Calculated properties

vacancy-compensated Y-doped Pca2₁ Hf$_{0.5}$Zr$_{0.5}$O$_{2}$, Y on 6.25% of cation sites and vacancies on 1.56% of O sites, relaxed lattice parameters and positions (zero stress), one Hf$_{15}$Zr$_{15}$Y$_{2}$O$_{63}$ SQS, no configurational averaging; r²SCAN+rVV10; volume per cation site: 33.86 Å³; mean polar displacement of the anions from their fluorite sites: 0.272 Å
OH-terminated amorphous Ta$_{2}$O$_{5}$ (4.7 OH nm⁻²), tricarbonyl(trimethylenemethane)ruthenium adsorbed on a full inhibitor layer of (dimethylamino)trimethylsilane (bound by SiMe3(NMe2) + H* → SiC3H9* + C2H7N; 3.9 per nm²), less one molecule per cell,, in-plane cell area 1.27 nm², pressure of the gas 10 Pa; transition-state theory on rev-vdW-DF2//r²SCAN+rVV10 (remark: not checked against measurements; one patch of a glass that a learned potential made; the slab has a lower form; with estimated vibrations); log10 of the equilibrium fractional coverage by the intact molecule, ignoring reactions (250 °C): -10.0
monoclinic HfO$_{2}$, complex of C at the O position and an O monovacancy, charge -2, on the O site with 4 Hf at 2.14 to 2.25 Å, atom: Hf with 5 O at 2.08 to 2.23 Å and 1 C at 2.12 Å, 2.1 Å from the defect; PBEsol ΔSCF on r²SCAN geometries (remark: such values missed their lab check, which had only other elements; the frozen core may make Hf's shifts 10 to 20% too large); core-level Hf 4f binding-energy shift (relative to the perfect crystal): -1.75 eV
amorphous oxide with a metal composition of In:Ga:Zn = 3:1:1, H atom (neighbours Ga at 1.59 Å (which has 3 O), In at 2.15 Å (5 O); nearest O at 2.57 and 2.73 Å) at an O vacancy holding one H (charge -1; as H on metal; the missing O was bonded to 2 In and 1 Ga; nearest metals Ga at 1.9 Å, In at 2.2 Å, In at 2.5 Å, In at 3.5 Å and In at 3.7 Å); HSE06 on r²SCAN geometries (remark: such values missed their lab check, which had only other elements; a learned potential made the glass; it may ionize in a larger cell; metals trap two of the electrons, and in HSE06 such forms are almost never as stable as charge +1); quadrupole coupling C_Q of ²H: 0.083 MHz; field-gradient asymmetry η: 0.08
4H-SiC (P6$_{3}$mc, No. 186), interstitial W, 4H structure with 1e20 cm⁻³ charge-neutral defects; PBEsol (partly with r²SCAN force constants) + T-matrix and Boltzmann transport (remark: the same calculation in r2SCAN missed its lab check; from a small supercell, whose images affect the defect strongly; the force constants are rough); lattice thermal conductivity at 300 K (perpendicular to c): 97.3 W/(m K); lattice thermal conductivity at 300 K (along c): 94.0 W/(m K)
isolated Ag⁰–Te⁰ atom pair, unrestricted formalism, lowest electronic state obtained; scalar-relativistic r²SCAN; net number of unpaired spins (0.8 Å apart): 1; net number of unpaired spins (0.9 Å apart): 1; net number of unpaired spins (1 Å apart): 1; net number of unpaired spins (1.1 Å apart): 1; net number of unpaired spins (1.2 Å apart): 1; net number of unpaired spins (1.3 Å apart): 1
wurtzite AlN doped with Si (6.25% of cation sites), charge-compensated by cation vacancies (2.08% of cation sites), fully relaxed, single Al$_{44}$Si$_{3}$N$_{48}$ SQS, single domain; PBEsol (remark: not checked against measurements); elastic constant C11: 367 GPa; elastic constant C12: 131 GPa; elastic constant C13: 103 GPa; elastic constant C33: 343 GPa; elastic constant C44: 108 GPa
OH⁻-induced Si–Si bond breaking in water at a SiH-Si vertex of the H-passivated Si10 cage mimicking Si(111), 3 additional explicit water molecules, 1 M etchant, direct pathway without adduct formation; LC-ωPBE-D3(BJ)/SMD//B3LYP-D4 (remark: this method missed its lab check); Gibbs energy barrier at 25 °C (largest rise from the reactants or any minimum reached first): 77.1 kJ/mol; log10 of the Eyring rate per bond in s⁻¹ (25 °C, 1 mol/L of etchant): -0.7
the Σ89 (850)[001] symmetric tilt grain boundary in fcc Ir; LAK + Landauer transport (remark: the same calculation in r2SCAN missed its lab check); specific resistance: 0.531 fΩ m²; mean electron reflection probability: 51.7 %; Landauer conductance per area: 0.9737 ×10¹⁵ S/m²
amorphous Si$_{28}$B$_{6}$P$_{4}$O$_{75}$ (BPSG, 3 B : 2 P : 14 Si), one NH3 molecule, lowest-energy site in one cell, centered 2.18 Å from the nearest atom of the pristine glass, shortest contact N–B 1.67 Å; r²SCAN+rVV10 (remark: not checked against measurements; the glass is a bond-switching model); solution energy (from the free gas, negative if bound): -0.99 eV; zero-point correction to the solution energy: 0.17 eV
oxidative attack of aqueous HO$_{2}$⁻ on the Ge–Si bond of the GeH$_{2}$(SiH$_{3}$)–SiH$_{3}$ cluster model of SiGe, with 2 extra water molecules treated explicitly, 1 mol L⁻¹ etchant, oxidation via a multistep mechanism; ωB97M-V/SMD//B3LYP-D4 (remark: this method missed its lab check; ωB97M-V's barriers for Ge and SiGe are far above those from measured etch rates); Gibbs energy barrier at 25 °C (largest rise from the reactants or any minimum reached first): 48.9 kJ/mol; log10 of the Eyring rate per bond in s⁻¹ (25 °C, 1 mol/L of etchant): 4.2; log10 of the second-order Eyring rate constant per bond in L mol⁻¹ s⁻¹ (25 °C, dilute limit): 4.2
step from cyclo[CH(O)CHCHCHCHCH]* and O* (initial state) to cyclo[CCHCH(O)CHCHCH]* and OH* (final state) on the Rh(211) facet; harmonic transition-state theory on rev-vdW-DF2 (remark: this method missed its lab check on barriers; a lower minimum lies just before the saddle); log10 of the forward rate constant in s⁻¹ (200 °C, per site at unit coverages): 3.5; log10 of the forward rate constant in s⁻¹ (300 °C, per site at unit coverages): 5.2; log10 of the forward rate constant in s⁻¹ (400 °C, per site at unit coverages): 6.3